Calculated properties

Ag3Al2GaS6 (space group P31m) by PET-OMAD-S (machine-learned potential) -> transverse speed of sound in a polycrystal 2.515 km/s, elastic Debye temperature 320.3 K
MgNi6As2P2 (space group Amm2) by MACE-MPA-0 (machine-learned potential) -> transverse speed of sound in a polycrystal 2.434 km/s, elastic Debye temperature 350.0 K
Hf5Mn4Fe (space group P4/mmm) by PBEsol -> transverse speed of sound in a polycrystal 2.381 km/s, elastic Debye temperature 320.3 K
Hf2BiSb5 (space group Cm) by r2SCAN -> transverse speed of sound in a polycrystal 2.127 km/s, elastic Debye temperature 239.3 K
orthorhombic Cu$_{7}$PtAu (space group Imm2) by PET-OMAD-S (machine-learned potential) -> transverse speed of sound in a polycrystal 2.007 km/s, elastic Debye temperature 290.2 K
orthorhombic CrMoRu$_{6}$Al$_{4}$ (space group Amm2) by MACE-MPA-0 (machine-learned potential) -> transverse speed of sound in a polycrystal 3.849 km/s, elastic Debye temperature 531.8 K
orthorhombic Ti$_{3}$Ru$_{3}$Ir$_{2}$PtSn$_{3}$ (space group Imm2) by MACE-MPA-0 (machine-learned potential) -> transverse speed of sound in a polycrystal 2.670 km/s, elastic Debye temperature 355.3 K
Co4PdNi (space group P-6m2) by r2SCAN -> transverse speed of sound in a polycrystal 3.214 km/s, elastic Debye temperature 473.1 K
orthorhombic ThNpO$_{2}$Se$_{2}$ (space group Imma) by MACE-MPA-0 (machine-learned potential) -> transverse speed of sound in a polycrystal 2.095 km/s, elastic Debye temperature 263.6 K
monoclinic K$_{2}$Na$_{2}$ZnCd$_{3}$Bi$_{2}$Sb$_{2}$ (space group Cm) by PET-OMat-S (machine-learned potential) -> transverse speed of sound in a polycrystal 1.400 km/s, elastic Debye temperature 146.4 K
orthorhombic SrCd$_{6}$Zn$_{2}$Ag$_{2}$ (space group Amm2) by PET-OMat-S (machine-learned potential) -> transverse speed of sound in a polycrystal 1.228 km/s, elastic Debye temperature 146.2 K
Ru2RhCo2Al5 (space group Pm) by PET-OMat-S (machine-learned potential) -> transverse speed of sound in a polycrystal 3.906 km/s, elastic Debye temperature 551.8 K
orthorhombic Ca$_{4}$SiGeO$_{8}$ (space group Cmmm) by rigid-ion Morse (force field) -> transverse speed of sound in a polycrystal 4.395 km/s, elastic Debye temperature 650.3 K
cubic BaRa$_{3}$Te$_{4}$ (space group Pm$\bar{3}$m) by PET-MAD-S 1.6 (machine-learned potential) -> transverse speed of sound in a polycrystal 1.509 km/s, elastic Debye temperature 138.5 K
tetragonal MgYPd$_{5}$AsP (space group P4mm) by MACE-MPA-0 (machine-learned potential) -> transverse speed of sound in a polycrystal 1.989 km/s, elastic Debye temperature 261.6 K
Sc2Si3Ge3 (space group C2/m) by PBEsol -> transverse speed of sound in a polycrystal 3.690 km/s, elastic Debye temperature 472.6 K
monoclinic Pd$_{3}$RhNi (space group Cm) by SevenNet-l3i5 (machine-learned potential) -> transverse speed of sound in a polycrystal 2.250 km/s, elastic Debye temperature 310.6 K
orthorhombic HfTi$_{5}$CuTe$_{2}$ (space group Amm2) by PET-OMAD-S (machine-learned potential) -> transverse speed of sound in a polycrystal 2.763 km/s, elastic Debye temperature 352.1 K
tetragonal LiInMn$_{4}$Rh$_{6}$ (space group I4/mmm) by PET-OMat-S (machine-learned potential) -> transverse speed of sound in a polycrystal 2.663 km/s, elastic Debye temperature 365.2 K
orthorhombic Zr$_{4}$Co$_{3}$Rh$_{3}$Ni$_{6}$ (space group Fmmm) by PET-OMat-S (machine-learned potential) -> transverse speed of sound in a polycrystal 3.078 km/s, elastic Debye temperature 426.8 K
MgZn7SeTe7 (space group Pmm2) by r2SCAN -> transverse speed of sound in a polycrystal 2.114 km/s, elastic Debye temperature 230.3 K
Sc8AsP5S2 (space group Immm) by PET-OMAD-S (machine-learned potential) -> transverse speed of sound in a polycrystal 4.109 km/s, elastic Debye temperature 517.0 K
Co6Si3Ge (space group Cm) by MACE-MPA-0 (machine-learned potential) -> transverse speed of sound in a polycrystal 3.351 km/s, elastic Debye temperature 489.0 K
orthorhombic Mg$_{3}$LaY$_{2}$Ag$_{3}$ (space group Amm2) by PET-OMat-S (machine-learned potential) -> transverse speed of sound in a polycrystal 1.346 km/s, elastic Debye temperature 156.2 K